Relaxed structures from a DFT study of V on B's site at the perfect screw dislocation in BN (F-43m)

They can include metastable forms and reference structures, such as a clean host or a free molecule. Learned potentials proposed many of the starting structures, and made any amorphous part.

The defect in the perfect supercell (B287N288V, charge -2, net moment 4 μB), relaxed in r2SCAN:
576
Lattice="13.2641 -12.5055 0 13.2641 12.5055 0 0 0 10.2107" pbc="T T T"
N 13.262 -10.941 0
B 14.732 -10.424 0
N 14.728 -8.862 0.001
N 10.314 -8.849 0
B 11.786 -8.334 0
B 16.2 -8.344 0
N 7.368 -6.767 0
N 11.784 -6.771 0
N 16.189 -6.784 0.003
B 13.256 -6.253 0
B 17.66 -6.265 0.003
B 8.84 -6.248 0
N 8.84 -4.686 0
N 13.253 -4.691 0.001
N 17.618 -4.697 0.026
B 5.895 -4.165 -0.001
B 10.313 -4.167 0
B 14.726 -4.171 0.002
B 19.091 -4.195 0
N 5.896 -2.603 0
N 10.315 -2.605 0
N 14.732 -2.608 0.001
N 23.588 -2.6 0.009
B 2.947 -2.084 -0.001
B 7.369 -2.081 0
B 11.79 -2.085 0
B 16.211 -2.088 0
N 2.947 -0.522 0
N 7.369 -0.521 0
N 11.792 -0.524 0
N 16.211 -0.522 0
N 20.62 -0.466 0.022
N 25.059 -0.515 0.001
B 4.42 0 0
B 8.843 0.001 0
B 13.267 -0.003 0
B 17.689 0 0
B 22.111 0.021 0.001
N 4.418 1.559 0
N 8.845 1.56 0
N 13.268 1.559 0
N 17.686 1.567 0
N 22.108 1.583 0.002
B 5.894 2.084 0
B 10.321 2.082 0
B 14.742 2.082 0
B 19.159 2.094 0.001
B 23.581 2.094 0
N 5.89 3.639 0.001
N 10.325 3.636 0.002
N 14.743 3.645 0
N 19.159 3.657 0.001
B 7.37 4.173 0.001
B 11.796 4.165 0.002
B 16.215 4.168 0
B 20.632 4.176 0
N 7.366 5.727 0.005
N 11.803 5.723 0.005
N 16.217 5.732 0
B 8.878 6.229 0.049
B 13.27 6.251 0.001
B 17.687 6.256 0
N 13.279 7.812 0.003
N 17.689 7.818 -0.001
B 10.343 8.319 0.033
B 14.742 8.335 0
N 14.742 9.899 0
B 11.787 10.419 0.003
B 13.262 12.504 0
N 8.998 7.711 0.239
B 12.524 -10.421 1.276
N 12.522 -8.857 1.277
N 16.943 -8.862 1.276
B 9.577 -8.332 1.276
B 13.994 -8.339 1.277
N 9.576 -6.769 1.276
N 13.989 -6.776 1.278
N 18.414 -6.779 1.276
B 11.048 -6.251 1.277
B 15.462 -6.256 1.279
B 6.631 -6.248 1.276
N 6.633 -4.686 1.276
N 11.047 -4.688 1.276
N 15.45 -4.693 1.285
N 19.894 -4.699 1.274
B 8.104 -4.165 1.276
B 12.521 -4.169 1.277
B 16.921 -4.174 1.285
B 21.408 -4.195 1.321
N 3.687 -2.604 1.276
N 8.105 -2.604 1.276
N 12.524 -2.607 1.276
N 16.94 -2.606 1.279
N 21.379 -2.604 1.275
B 5.158 -2.082 1.276
B 9.579 -2.083 1.276
B 14 -2.087 1.277
B 18.425 -2.088 1.273
B 22.85 -2.087 1.274
N 0.739 -0.52 1.277
N 5.158 -0.521 1.276
N 9.581 -0.523 1.276
N 14.002 -0.524 1.276
N 18.42 -0.516 1.278
N 22.845 -0.513 1.277
B 2.209 0 1.276
B 6.632 0.001 1.276
B 11.056 -0.003 1.276
B 15.477 -0.003 1.276
B 19.893 0.022 1.283
B 24.317 -0.001 1.275
N 2.208 1.562 1.276
N 6.632 1.56 1.277
N 11.059 1.556 1.277
N 15.477 1.562 1.276
N 19.891 1.583 1.283
N 24.316 1.568 1.276
B 3.682 2.083 1.276
B 8.108 2.083 1.277
B 12.532 2.08 1.276
B 16.951 2.084 1.276
B 21.368 2.094 1.278
N 8.11 3.638 1.279
N 12.536 3.64 1.278
N 16.951 3.649 1.276
N 21.368 3.657 1.277
B 9.595 4.147 1.291
B 5.156 4.167 1.276
B 14.007 4.165 1.277
B 18.423 4.173 1.277
N 9.609 5.679 1.31
N 14.012 5.727 1.278
N 18.424 5.736 1.276
B 11.075 6.241 1.291
B 6.634 6.25 1.274
B 15.481 6.252 1.276
N 11.116 7.808 1.309
N 15.485 7.815 1.277
B 12.554 8.331 1.291
B 16.952 8.338 1.276
N 12.539 9.899 1.28
B 14.003 10.42 1.277
B 19.163 -4.174 2.548
B 20.639 -2.088 2.549
N 13.262 -10.942 2.553
B 14.734 -10.422 2.552
N 10.313 -8.854 2.553
N 14.733 -8.859 2.553
B 11.785 -8.337 2.553
B 16.208 -8.338 2.553
N 7.367 -6.768 2.553
N 11.783 -6.773 2.553
N 16.203 -6.777 2.553
B 13.256 -6.254 2.553
B 17.682 -6.255 2.552
B 8.84 -6.249 2.553
N 8.84 -4.686 2.552
N 13.252 -4.691 2.555
N 17.676 -4.693 2.554
B 5.896 -4.165 2.552
B 10.312 -4.167 2.552
B 14.726 -4.171 2.555
N 5.896 -2.603 2.552
N 10.314 -2.606 2.552
N 14.732 -2.607 2.554
N 19.16 -2.607 2.55
N 23.589 -2.608 2.556
B 2.95 -2.083 2.553
B 7.369 -2.082 2.552
B 11.789 -2.086 2.553
B 16.212 -2.086 2.553
N 2.949 -0.52 2.553
N 7.37 -0.522 2.553
N 11.792 -0.526 2.552
N 16.21 -0.521 2.553
N 20.632 -0.515 2.554
N 25.056 -0.521 2.553
B 4.421 0.001 2.552
B 8.844 -0.001 2.553
B 13.267 -0.003 2.552
B 17.687 -0.002 2.553
B 22.107 0 2.552
N 4.42 1.562 2.553
N 8.846 1.557 2.554
N 13.269 1.558 2.553
N 17.685 1.566 2.554
N 22.105 1.569 2.553
B 5.896 2.085 2.553
B 10.324 2.074 2.556
B 14.742 2.081 2.553
B 19.159 2.093 2.555
B 23.578 2.085 2.552
N 5.895 3.644 2.553
N 10.33 3.624 2.561
N 14.745 3.644 2.553
N 19.158 3.656 2.554
B 7.373 4.167 2.553
B 11.802 4.158 2.557
B 16.216 4.168 2.553
B 20.631 4.174 2.553
N 7.374 5.725 2.555
N 11.812 5.717 2.561
N 16.219 5.732 2.552
B 8.857 6.239 2.565
B 13.279 6.247 2.557
B 17.688 6.256 2.552
N 8.856 7.806 2.598
N 13.293 7.812 2.561
N 17.691 7.819 2.552
B 10.338 8.328 2.564
B 14.751 8.335 2.556
N 14.746 9.9 2.554
B 11.794 10.417 2.552
B 13.262 12.504 2.553
B 12.523 -10.422 3.829
N 12.522 -8.857 3.828
N 16.945 -8.86 3.829
B 9.576 -8.335 3.829
B 13.996 -8.338 3.829
N 9.575 -6.77 3.828
N 13.993 -6.775 3.828
N 18.419 -6.777 3.829
B 11.047 -6.252 3.828
B 15.469 -6.254 3.828
B 6.631 -6.248 3.829
N 6.633 -4.686 3.829
N 11.046 -4.689 3.829
N 15.465 -4.692 3.828
N 19.895 -4.694 3.828
B 8.104 -4.165 3.829
B 12.519 -4.17 3.829
B 16.946 -4.172 3.829
B 21.382 -4.177 3.833
N 3.689 -2.604 3.829
N 8.105 -2.604 3.829
N 12.523 -2.607 3.829
N 16.946 -2.607 3.828
N 21.373 -2.605 3.829
B 5.159 -2.082 3.829
B 9.579 -2.084 3.829
B 13.999 -2.086 3.829
B 18.427 -2.089 3.829
B 22.847 -2.09 3.83
N 0.739 -0.521 3.829
N 5.159 -0.52 3.829
N 9.581 -0.524 3.829
N 14.001 -0.523 3.829
N 18.422 -0.52 3.828
N 22.845 -0.519 3.829
B 2.209 0 3.829
B 6.633 0.002 3.829
B 11.057 -0.006 3.829
B 15.476 -0.002 3.829
B 19.898 0 3.829
B 24.316 -0.002 3.829
N 2.209 1.563 3.829
N 6.633 1.561 3.829
N 11.061 1.55 3.83
N 15.477 1.562 3.829
N 19.895 1.57 3.828
N 24.316 1.565 3.829
B 3.683 2.085 3.829
B 8.109 2.082 3.829
B 12.534 2.077 3.83
B 16.95 2.085 3.829
B 21.368 2.087 3.828
N 8.111 3.64 3.829
N 12.54 3.636 3.83
N 16.951 3.65 3.829
N 21.367 3.653 3.828
B 5.158 4.169 3.829
B 9.59 4.155 3.831
B 14.01 4.163 3.83
B 18.422 4.175 3.829
N 9.595 5.713 3.832
N 14.017 5.725 3.83
N 18.424 5.737 3.829
B 11.069 6.243 3.831
B 6.636 6.252 3.83
B 15.484 6.251 3.829
N 11.077 7.807 3.832
N 15.491 7.815 3.829
B 12.544 8.331 3.831
B 16.955 8.339 3.829
N 12.537 9.898 3.829
B 14.004 10.42 3.829
N 13.262 -10.942 5.104
B 14.734 -10.422 5.105
N 10.313 -8.854 5.104
N 14.732 -8.859 5.104
B 11.785 -8.337 5.104
B 16.207 -8.338 5.105
N 7.367 -6.768 5.104
N 11.783 -6.773 5.104
N 16.203 -6.777 5.104
B 13.256 -6.254 5.104
B 17.683 -6.253 5.105
B 8.84 -6.249 5.104
N 8.84 -4.686 5.105
N 13.252 -4.691 5.102
N 17.675 -4.693 5.102
B 5.896 -4.165 5.105
B 10.312 -4.167 5.105
B 14.726 -4.171 5.102
B 19.16 -4.177 5.108
N 5.896 -2.603 5.105
N 10.314 -2.606 5.105
N 14.732 -2.607 5.103
N 19.159 -2.607 5.106
N 23.589 -2.608 5.103
B 2.949 -2.083 5.105
B 7.369 -2.082 5.105
B 11.789 -2.086 5.105
B 16.211 -2.087 5.104
B 20.641 -2.086 5.109
N 2.949 -0.521 5.105
N 7.37 -0.522 5.105
N 11.792 -0.526 5.106
N 16.21 -0.521 5.104
N 20.632 -0.514 5.103
N 25.056 -0.521 5.105
B 4.421 0.001 5.105
B 8.844 -0.001 5.105
B 13.267 -0.004 5.106
B 17.687 -0.001 5.104
B 22.106 0 5.106
N 4.42 1.562 5.105
N 8.846 1.557 5.105
N 13.269 1.558 5.106
N 17.685 1.567 5.104
N 22.105 1.57 5.104
B 5.895 2.085 5.105
B 10.324 2.074 5.104
B 14.742 2.081 5.106
B 19.158 2.092 5.102
B 23.578 2.085 5.105
N 5.894 3.644 5.105
N 10.33 3.626 5.101
N 14.745 3.644 5.106
N 19.158 3.657 5.103
B 7.373 4.167 5.106
B 11.801 4.158 5.104
B 16.216 4.168 5.106
B 20.631 4.175 5.104
N 7.373 5.725 5.103
N 11.81 5.718 5.101
N 16.219 5.732 5.106
B 8.854 6.241 5.097
B 13.278 6.248 5.104
B 17.688 6.256 5.106
N 8.853 7.808 5.071
N 13.291 7.811 5.1
N 17.691 7.819 5.106
B 10.334 8.329 5.098
B 14.75 8.335 5.103
N 14.746 9.9 5.105
B 11.793 10.416 5.106
B 13.262 12.504 5.105
B 12.523 -10.421 6.381
N 12.522 -8.857 6.38
N 16.942 -8.862 6.381
B 9.577 -8.332 6.38
B 13.994 -8.339 6.38
N 9.576 -6.769 6.38
N 13.989 -6.776 6.379
N 18.412 -6.78 6.38
B 11.048 -6.251 6.381
B 15.461 -6.256 6.378
B 6.631 -6.248 6.381
N 6.633 -4.686 6.381
N 11.047 -4.688 6.381
N 15.449 -4.693 6.372
N 19.89 -4.701 6.379
B 8.104 -4.165 6.381
B 12.521 -4.169 6.38
B 16.92 -4.174 6.371
B 21.397 -4.189 6.36
N 3.687 -2.604 6.381
N 8.105 -2.604 6.381
N 12.524 -2.607 6.381
N 16.938 -2.606 6.377
N 21.378 -2.6 6.38
B 5.158 -2.082 6.381
B 9.579 -2.083 6.382
B 14 -2.087 6.381
B 18.422 -2.086 6.386
B 22.846 -2.086 6.383
N 0.739 -0.521 6.38
N 5.158 -0.521 6.381
N 9.581 -0.523 6.382
N 14.001 -0.524 6.382
N 18.419 -0.514 6.378
N 22.845 -0.513 6.381
B 2.209 0 6.381
B 6.632 0.001 6.381
B 11.056 -0.003 6.383
B 15.477 -0.003 6.382
B 19.892 0.022 6.373
B 24.316 -0.001 6.383
N 2.208 1.562 6.381
N 6.632 1.56 6.381
N 11.059 1.556 6.383
N 15.477 1.562 6.382
N 19.891 1.584 6.373
N 24.316 1.568 6.38
B 3.681 2.083 6.381
B 8.107 2.083 6.382
B 12.532 2.08 6.383
B 16.951 2.084 6.381
B 21.368 2.094 6.379
N 8.109 3.639 6.38
N 12.536 3.64 6.382
N 16.951 3.649 6.381
N 21.368 3.658 6.379
B 9.593 4.15 6.371
B 5.156 4.168 6.383
B 14.007 4.165 6.383
B 18.423 4.174 6.381
N 9.605 5.684 6.355
N 14.012 5.727 6.382
N 18.424 5.737 6.381
B 11.073 6.242 6.372
B 6.631 6.252 6.382
B 15.481 6.252 6.382
N 11.109 7.808 6.356
N 15.485 7.815 6.382
B 12.55 8.331 6.37
B 16.952 8.338 6.382
N 12.537 9.899 6.379
B 14.002 10.419 6.381
N 8.979 7.722 7.446
N 17.618 -4.696 7.628
N 20.618 -0.467 7.633
B 8.876 6.234 7.614
B 10.338 8.317 7.629
N 13.262 -10.941 7.657
B 14.732 -10.424 7.657
N 14.728 -8.862 7.657
N 10.314 -8.849 7.657
B 11.786 -8.334 7.657
B 16.2 -8.344 7.657
N 7.368 -6.767 7.657
N 11.783 -6.771 7.657
N 16.189 -6.784 7.654
B 13.256 -6.253 7.657
B 17.659 -6.263 7.653
B 8.84 -6.248 7.657
N 8.84 -4.686 7.658
N 13.252 -4.691 7.656
B 5.896 -4.165 7.658
B 10.313 -4.167 7.657
B 14.725 -4.172 7.655
B 19.111 -4.186 7.656
N 5.896 -2.603 7.658
N 10.315 -2.605 7.658
N 14.731 -2.608 7.657
N 19.147 -2.6 7.66
N 23.585 -2.6 7.651
B 2.947 -2.084 7.658
B 7.368 -2.082 7.658
B 11.79 -2.085 7.658
B 16.211 -2.088 7.656
B 20.635 -2.04 7.662
N 2.947 -0.522 7.657
N 7.369 -0.521 7.658
N 11.792 -0.524 7.658
N 16.21 -0.521 7.657
N 25.059 -0.515 7.657
B 4.419 0 7.657
B 8.844 0.001 7.658
B 13.267 -0.003 7.658
B 17.688 -0.001 7.657
B 22.109 0.021 7.655
N 4.418 1.559 7.657
N 8.845 1.56 7.658
N 13.268 1.559 7.659
N 17.686 1.568 7.657
N 22.107 1.583 7.655
B 5.894 2.084 7.657
B 10.321 2.081 7.659
B 14.742 2.082 7.659
B 19.159 2.094 7.655
B 23.58 2.093 7.657
N 5.89 3.639 7.657
N 10.324 3.637 7.658
N 14.743 3.645 7.659
N 19.158 3.657 7.657
B 7.368 4.171 7.658
B 11.796 4.165 7.658
B 16.215 4.169 7.658
B 20.632 4.175 7.657
N 7.364 5.728 7.654
N 11.802 5.724 7.656
N 16.217 5.732 7.658
B 13.27 6.251 7.659
B 17.687 6.255 7.658
N 13.278 7.812 7.657
N 17.689 7.818 7.658
B 14.742 8.335 7.658
N 14.742 9.899 7.658
B 11.786 10.419 7.655
B 13.261 12.504 7.657
B 12.526 -10.415 8.934
N 12.524 -8.853 8.934
N 16.93 -8.876 8.934
B 9.577 -8.331 8.934
B 13.994 -8.338 8.934
N 9.576 -6.768 8.934
N 13.989 -6.776 8.934
N 18.372 -6.826 8.933
B 11.049 -6.25 8.934
B 15.46 -6.258 8.933
B 19.833 -6.278 8.935
B 6.632 -6.248 8.934
N 19.589 -4.798 8.931
N 6.632 -4.686 8.934
N 11.048 -4.688 8.934
N 15.45 -4.694 8.934
B 8.104 -4.165 8.934
B 12.521 -4.169 8.934
B 16.921 -4.176 8.931
N 3.687 -2.605 8.934
N 8.105 -2.603 8.934
N 12.524 -2.607 8.934
N 16.938 -2.608 8.934
N 21.373 -2.322 8.933
B 5.158 -2.082 8.934
B 9.579 -2.083 8.934
B 14 -2.087 8.934
B 18.422 -2.086 8.93
B 22.842 -2.044 8.936
N 0.736 -0.523 8.934
N 5.158 -0.521 8.934
N 9.581 -0.522 8.934
N 14.002 -0.524 8.934
N 18.421 -0.514 8.934
N 22.873 -0.467 8.934
B 2.206 -0.003 8.934
B 6.632 0.002 8.934
B 11.056 -0.002 8.934
B 15.478 -0.003 8.934
B 19.893 0.021 8.932
B 24.325 0.021 8.934
N 2.204 1.557 8.934
N 6.632 1.561 8.934
N 11.058 1.557 8.935
N 15.477 1.562 8.934
N 19.893 1.583 8.934
N 24.325 1.582 8.934
B 3.676 2.077 8.934
B 8.107 2.087 8.934
B 12.531 2.082 8.935
B 16.951 2.085 8.934
B 21.369 2.096 8.933
N 8.108 3.645 8.935
N 12.534 3.642 8.935
N 16.951 3.649 8.934
N 21.368 3.659 8.934
B 5.136 4.148 8.933
B 9.586 4.169 8.936
B 14.005 4.166 8.935
B 18.423 4.174 8.934
N 9.594 5.724 8.937
N 14.009 5.728 8.935
N 18.424 5.736 8.934
B 11.062 6.251 8.936
B 15.478 6.252 8.935
N 11.07 7.804 8.937
N 15.483 7.815 8.934
B 12.53 8.329 8.936
B 16.951 8.338 8.934
N 12.53 9.898 8.934
B 13.998 10.418 8.934
V 21.337 -4.183 8.957
N 19.152 -2.604 10.205
B 20.637 -2.021 10.206
